Calculated properties

Calculations on the reaction CH3* + H* → CH4(g) (recombinative desorption) at two neighbouring atoms of a step's edge (Si-CH3 and Si-H) on otherwise H-covered 4H-SiC(000-1) with bilayer steps (2.62 nm² cell) with rev-vdW-DF2//r2SCAN+rVV10 (remark: not checked against measurements; a state with two lone dangling bonds may have a lower, spin-polarized form; a structure isn't fully relaxed; its electronic state is in doubt) yield an energy of reaction to the separated products of 2.72 eV, a reaction energy to the adsorbed products, before desorption of 2.57 eV and an E_des of the gaseous product of 0.16 eV.
Calculations on Hg on Si's site in alpha-quartz SiO2 in P3221 (net spin 1 μB at charge -1 and 0 μB at charge -2, in a metastable form at charge -2) with DFT-r2SCAN (remark: such barriers missed their lab check, and real ones can be far lower) yield a classical electron capture barrier at charge -1 from the configuration coordinate diagram of 1.94 eV, a Marcus barrier for electron capture in charge state -1 of 1.98 eV and a hole capture barrier from Marcus theory (initial charge state -2) of 2.10 eV.